Task: estimate the DFT (LDA) result for V(Zr)^0 (3-fold site) in ordered ZrSb0.5As0.25P0.25 (space group P-3m1) (32-site supercell, all Δμ = 0 relative to the elemental phases) (remark: doubtful: it includes the strain energy of another functional's geometry).
Answer: defect formation enthalpy ΔHf 4.2 eV

Task: estimate the DFT (r2SCAN) result for K5CuBi2 (space group R-3m).
Answer: electron band mass 0.16 m_e

Q: What does HISS give for MgVRu2(110) surface (space group P4/mmm) (slab thickness = 4.2 Å)?
A: The E_vac − EF is 4.5 eV.

Task: estimate the DFT (LDA) result for a sheet of TaPtSe2Te2 (space group Pm) (1 monolayer) (remark: doubtful: the average over energy may be far from the value at the Fermi level itself, and can even change the other way).
Answer: density of states within about 0.2 eV of the Fermi energy 0.597 states/eV per atom

Task: estimate the r²SCAN+D3(BJ) result for a sheet of HfVSe3Te (space group Cm) (2 ML) (remark: doubtful).
Answer: E_vac − EF 5.5 eV

Task: estimate the PET-MAD-S 1.6+D3(BJ) (machine-learned potential) result for Po6Bi4As2Se3 (space group C2/m).
Answer: Voigt–Reuss–Hill shear modulus 13.33 GPa, Hill-averaged Young's modulus 32.82 GPa, maximum phonon frequency at Γ (simulation cell) 161.2 1/cm, mixing energy relative to Po2As2Se and Po2Bi2Se in the R-3m structure 10.56 meV/atom and νH 0.231

Q: What does MS-B86bl give for La2Pd6Al (space group P-3m1) (remark: doubtful: it includes the strain energy of another functional's geometry)?
A: The E_form is -0.9 eV per atom.

Task: estimate the DFT (PBEsol) result for Rb4CaCdSn2 (space group C2/m).
Answer: volume per atom 44 Å^3/atom

Task: estimate the AM05 result for YFeSi(100) surface (space group P4/nmm) (slab thickness = 10.0 Å) (remark: doubtful: it includes the strain energy of another functional's geometry).
Answer: γ_surf 2.0 J/m^2

Task: estimate the DFT (r2SCAN) result for a neutral Nb vacancy in NbPtGe (space group P-6m2) (36-atom cell).
Answer: mean radial displacement of the defect's first coordination shell (positive outward) -0.013 Å and max. displacement of host atoms 0.201 Å

Task: estimate the r²SCAN+rVV10 result for Y2CrMnO6(010) surface (space group P21/c) (slab thickness = 8.5 Å) (remark: not the ground state).
Answer: theoretical electronic band gap 0.9 eV

Q: What does hybrid DFT (HSE06) give for Ba2SnBi2(100) surface (space group Cmc21) (slab thickness = 7.0 Å)?
A: The mean nearest-neighbor separation is 3.180 Å, the slab thickness between the outermost nuclei is 5.738 Å and the shortest interatomic distance d_min is 2.938 Å.

Q: What does DFT (r2SCAN) give for a neutral Al vacancy (site 1 of 2) in Y5InAl4 (space group P4/mmm) (40-atom cell, from the pure elements)?
A: The defect formation enthalpy ΔHf is 1.0 eV.

Task: estimate the DFT (PBEsol) result for ordered Ta0.75Nb0.25Fe3 (space group Im-3m).
Answer: total magnetic moment per atom 0.7 Bohr magnetons per atom

Task: estimate the SCAN+rVV10 result for V(Fe)^0 in Fe2Al3 (space group I4/mmm) (Fe-rich environment, 25 atoms per supercell) (remark: doubtful: it includes the strain energy of another functional's geometry).
Answer: defect formation enthalpy ΔHf 1.1 eV

Q: What does DFT (LDA) give for a neutral Ba vacancy (next to 2 Cu and 10 Ge) in Ba2CuGe3 (space group Fmmm) (24-atom cell)?
A: The density of states within about 0.4 eV of the Fermi energy is 0.440 states/eV per atom.

Q: What does mBJ give for Y(Ca) in rubidium calcium hydride (space group Pm-3m) (doped with 12.5% yttrium) (remark: doubtful)?
A: The net μ_spin per cell is 0.000 Bohr magnetons and the maximum atom-resolved spin moment is 0.000 Bohr magnetons.

Task: estimate the DFT (PBEsol) result for V(Zn)^0 in Sc5Pd4Zn (space group P4/mmm) (40-site supercell, all Δμ = 0 relative to the elemental phases).
Answer: defect formation enthalpy ΔHf 1.4 eV

Task: estimate the DFT (r2SCAN) result for Mn3Si2 (space group R-3m).
Answer: theoretical electronic band gap 0.0 eV

Q: What does r²SCAN+SOC give for RbMgIrCl6(11-20) surface (space group P312) (slab thickness = 12.5 Å) (remark: doubtful: it includes the strain energy of another functional's geometry)?
A: The γ_surf is 0.4 J/m^2.

Q: What does sX-LDA give for HfZrIr6B (space group F-43m)?
A: The density of states within about 0.4 eV of the Fermi energy is 0.377 states/eV per atom.

Q: What does r²SCAN+rVV10 give for the (11-20) surface of LaNiSb (space group P63/mmc) (6.5 Å film)?
A: The CBM depth below vacuum is 3.5 eV.

Q: What does hybrid DFT (HSE06) give for Ga3AlP2SbAs (space group P1)?
A: The average distance from As to its 4 nearest neighbors is 2.472 Å.

Task: estimate the hybrid DFT (HSE06) result for the (010) surface of Y6PdCu5 (space group Cmmm) (21.8 Å film).
Answer: theoretical electronic band gap 0.0 eV